First-principles data

formula & system & method & remark & result \\
\hline
reaction Ru(tmm)* → Ru* + tmm* on Ru(0001) & tmm: trimethylenemethane & harmonic transition-state theory on r2SCAN+rVV10//rev-vdW-DF2 & the same calculation in rev-vdW-DF2 missed its lab check on barriers & log10(kf/s⁻¹) at 200 °C 5.3; log10(kf/s⁻¹) at 300 °C 6.6; log10(kf/s⁻¹) at 400 °C 7.5; log10 of the reverse rate constant in s⁻¹ at 300 °C, per site at unit coverages 5.2 \\
gaseous Ir(C5Me5) & name: (pentamethylcyclopentadienyl)iridium & ωB97X-D3(BJ) & a ground state's spin is unsure & center-to-ligand d_min(Ir–C) 2.092 Å; longest Ir–C distance from the central atom to a ligand 2.308 Å \\
the reaction AlCpI2* → AlCpI* + I* on Al-terminated θ-CuAl2(001) & - & optB88-vdW//rev-vdW-DF2 & the same calculation in rev-vdW-DF2 missed its lab check; an adsorbate has partly split; the top lies below the separated reactants or products & activation energy from the adsorbed reactant 0.19 eV \\
non-crystalline In-Zn oxide of metal composition In:Zn = 5:1 & defect-free, quenched sample 1 & HSE06 ΔSCF on r2SCAN geometries & such values missed their lab check; a learned potential made the glass & mean O 1s − In 3d core-level binding energy difference minus that of crystalline In2O3 -0.11 eV; mean O 1s − Zn 2p core-level binding energy difference minus that of crystalline ZnO -0.60 eV \\